First-principles data

Compound; Symmetry; Case; Functional; Lattice constant a [Å]; Lattice constant c [Å]; Mean distance from the doped site to its 6 nearest neighbours [Å]; Change in volume per atom [%]
TiTa2Co9; P3m1; Ru_Co defect (site 1 of 5), x_Ru = 3.7%; GGA-PBEsol; 4.634; 7.577; 2.361; 0.450